H interstitial near the amorphous La2O3/amorphous SiO2 interface, layer: amorphous La2O3, distance from interface 1: 1.6 Å, bonded atoms: 1 La + 1 O (charge +1), 3 La (charge -1); r2SCAN (remark: one site in one model; shallow levels aren't counted; its depth differs with its charge); most stable defect charge state with the Fermi energy at the amorphous La2O3 valence-band edge: 1 e; stable charge state at the CBM of amorphous La2O3: -1 e
near-interfacial V_O defect with one N atom added, a-La2O3 on a-HfO2, 0.5 Å deep in a-HfO2, measured from interface 1; r2SCAN (remark: one site in one model; shallow levels aren't counted; includes a wider rearrangement of the stack; a more oxidized form may be more stable); most stable defect charge state with the Fermi energy at the amorphous La2O3 valence-band edge: 5 e; stable charge state at the CBM of amorphous La2O3: -1 e